Computed values

Formula & Space group & Case & Theory & Result \\
\hline
PdSbO4 & I41md & (100) surface, slab: large & the study of adsorption in BEEF-vdW (on RPBE's structures) & standard deviation σ$_{BEEF}$ of the binding energy of adsorbed OH 0.16 eV; standard deviation σ$_{BEEF}$ of the binding energy of adsorbed OOH 0.32 eV; σ$_{BEEF}$-vdW(ΔE$_{ads}$(OH) − ΔE$_{ads}$(OOH)) 0.22 eV \\
Pd$_2$AgAu$_3$(100) surface & #38 & slab: large & the study of adsorption in BEEF-vdW (on RPBE's structures) & standard deviation σ$_{BEEF}$ of the binding energy of adsorbed OH 0.24 eV; standard deviation σ$_{BEEF}$ of the binding energy of adsorbed OOH 0.39 eV; σ$_{BEEF}$-vdW(ΔE$_{ads}$(OH) − ΔE$_{ads}$(OOH)) 0.16 eV \\
GeIrO$_4$(100) surface & #65 & - & the study of adsorption in BEEF-vdW (on RPBE's structures) & standard deviation σ$_{BEEF}$ of the binding energy of adsorbed OH 0.18 eV; standard deviation σ$_{BEEF}$ of the binding energy of adsorbed OOH 0.35 eV; σ$_{BEEF}$-vdW(ΔE$_{ads}$(OH) − ΔE$_{ads}$(OOH)) 0.18 eV \\
MgTi2B6 & P6/mmm & (0001) surface & the study of adsorption in BEEF-vdW (on RPBE's structures) & standard deviation σ$_{BEEF}$ of the binding energy of adsorbed OH 0.28 eV; BEEF-vdW ensemble spread of the Cl* binding energy 0.22 eV; BEEF-vdW ensemble spread of the difference between the Cl* and OH* binding energies 0.11 eV \\